Calculated properties

Formula & System & Theory & Remark & Result \\
\hline
Si$_3$N$_4$/GaN (polar faces) & N atom (bonded to 3 Si at 1.69 to 2.08 Å; 2.3 Å from the defect's centre; 3.1 Å into the amorphous Si3N4 from the interface at the N face (000-1) of GaN) at interstitial H (charge -1; 1.0 Å into the amorphous Si3N4 from the interface at the N face (000-1) of GaN) in a stack & PBEsol ΔSCF on HSE06 geometries & atoms' shifts narrowly missed their lab check; one small model of the interface & ΔBE (N 1s, same atom, with defect minus without) -1.55 eV; initial-state term of ΔE$_B$(N 1s) relative to the same atom in the defect-free model -1.59 eV; final-state term of ΔE$_B$(N 1s) relative to the same atom in the defect-free model 0.04 eV \\
(10-10) surface of AlN with one NH$_2$ group bound to each outermost aluminum atom and one hydrogen atom to each outermost nitrogen atom & N atom (in C3H10AlN2O; bonded to 2 H and N; accepting 2 H bonds from N) of the adsorbed product of the step N-AlMe(OiPr)* + N2H4 → N-Al(OiPr)(NHNH2)* + CH4 (earlier: AlMe2(OiPr) monomer binds at N-H and loses Me as CH4), coverage = 1.08/nm2 & r2SCAN ΔSCF on r2SCAN+rVV10 geometries & not checked against measurements; the product may have lower forms & chemical shift ΔE$_b$ of the nitrogen 1s binding energy relative to nitrogen bonded to 2 hydrogen atoms and to nitrogen in N$_2$H$_4$ vapour -1.56 eV; initial-state contribution to the N 1s core-level shift relative to N bonded to 2 H and N in gas-phase N$_2$H$_4$ 0.13 eV; N 1s BE shift due to final-state effects (ref. N bound to 2 H and N in N$_2$H$_4$ vapour) -1.69 eV \\